First-principles data

the gas-phase dissociative electron attachment e⁻ + RuMeCl2 → RuMeCl + Cl⁻ by PBE0-D3(BJ)//ωB97X-D3(BJ) (remark: not checked against measurements; a ground state's spin is unsure) => 0 K thermochemical threshold energy 0.15 eV
gas-phase dissociative electron attachment e⁻ + La(vinyl)Cl2 → La(vinyl)Cl⁻ (rearranged) + Cl by r2SCAN-D4//ωB97X-D3(BJ) (remark: not checked against measurements) => 0 K thermochemical threshold energy 4.53 eV
gas-phase dissociative electron attachment e⁻ + dmp → (CH3)2NCH2CH2CH + H⁻, parent molecule: 3-dimethylaminopropyl radical by ωB97M-V//ωB97X-D3(BJ) (remark: not checked against measurements; a ground state's spin is unsure) => 0 K thermochemical threshold energy 3.86 eV
gas-phase dissociative ionization e⁻ + Mg(OH)(OiPr) → Mg(OH)⁺ + OiPr + 2 e⁻ by r2SCAN-D4//ωB97X-D3(BJ) (remark: not checked against measurements) => 0 K thermochemical threshold energy 11.32 eV
gas-phase ion-pair dissociation e⁻ + SbOF → SbF⁺ + O⁻ + e⁻ by ωB97M-V//ωB97X-D3(BJ) (remark: not checked against measurements) => 0 K thermochemical threshold energy 11.69 eV
the gas-phase dissociative electron attachment e⁻ + InMe2(StBu) → InMe2 + StBu⁻ by PBE0-D3(BJ)//ωB97X-D3(BJ) (remark: not checked against measurements) => 0 K thermochemical threshold energy 1.21 eV
the gas-phase dissociative ionization e⁻ + AlCl2(NMe3) → AlCl(NMe3) + Cl⁺ + 2 e⁻ by PBE0-D3(BJ)//ωB97X-D3(BJ) (remark: not checked against measurements) => 0 K thermochemical threshold energy 16.83 eV
reaction Co(CO)₂(NO)(NH₃)(g) + e⁻ → Co(CO)₂(NH₃)(g) + NO⁻(g) by ωB97M-V//ωB97X-D3(BJ) (remark: not checked against measurements; spin-contaminated) => 0 K thermochemical threshold energy 1.67 eV
gas-phase dissociative ionization e⁻ + SbHMe → SbH⁺ + CH3 + 2 e⁻ by PBE0-D3(BJ)//ωB97X-D3(BJ) (remark: not checked against measurements) => 0 K thermochemical threshold energy 10.92 eV
Br-loss channel forming AsClBr⁻ in DEA to gaseous AsClBr₂ by B2GP-PLYP-D3(BJ)//ωB97X-D3(BJ) (remark: not checked against measurements; a ground state's spin is unsure) => 0 K thermochemical threshold energy 0.77 eV
the gas-phase ion-pair formation e⁻ + phenol → C6H5O⁺ (SMILES Oc1[c]cccc1) + H⁻ + e⁻ by r2SCAN-D4//ωB97X-D3(BJ) (remark: not checked against measurements) => 0 K thermochemical threshold energy 12.24 eV
InCl₂⁻ + SiCl₃⁺ ion-pair channel of gas-phase In(SiCl₃)Cl₂ under electron impact by PBE0-D3(BJ)//ωB97X-D3(BJ) (remark: not checked against measurements) => 0 K thermochemical threshold energy 7.17 eV